La0.9Hf0.1O0.94N0.4/4H-SiC insulator-semiconductor interface by r2SCAN meta-GGA (remark: a learned potential made the glass) -> mass density of the insulator 6.049 g cm⁻³, optical permittivity of the dielectric 4.835
LaAlO3 (10-14) [R-3c] on GaN (110) [F-43m] by r2SCAN+rVV10 with HSE06 band edges -> Ev(LaAlO3) - Ev(GaN) -1.81 eV, Ec(LaAlO3) - Ec(GaN) 0.43 eV
film of Mo3Ga (111) [Pm-3n] on La2O3 (0001) [P-3m1] by r2SCAN+rVV10 (remark: this method failed a lab check: work of separation) -> work of separation W_sep 2.71 J/m2
LaGa0.75Sc0.25O3/PbHf0.5Ti0.5O3 on LaGa0.75Sc0.25O3(001) by a dielectric-dependent hybrid with spin–orbit coupling -> Ev(LaGa0.75Sc0.25O3) - Ev(PbHf0.5Ti0.5O3) -1.039 eV, calculated Eg(LaGa0.75Sc0.25O3) 6.467 eV, calculated Eg(PbHf0.5Ti0.5O3) 3.151 eV
Pm-3m BaMoO3(111) on Cmcm Ta3N5(110) by r2SCAN+rVV10 with HSE06 band edges (remark: this method failed a lab check: a barrier's change between two metals on one substrate) -> electron injection barrier 0.24 eV, hole injection barrier 1.99 eV
Zr in place of Co at the interface of CoSi2(111) on Si(111), type B, 1.95×10¹⁴ per cm² by r2SCAN meta-GGA (remark: another sort of site lies lower; a lone dopant may differ; an idealized interface; this method failed its lab check) -> electron SBH 0.55 eV, ΦBp 0.23 eV
TiN(001) on TiO2(101) (anatase structure) by r2SCAN+rVV10 -> equilibrium interfacial distance d0 1.97 angstrom
amorphous SiO2/largely crystalline HfO2 with a mixed oxide layer of 75% Pa and 25% In by r2SCAN with HSE06's opening (remark: a learned potential made the glass) -> calculated Eg(slab) 4.053 eV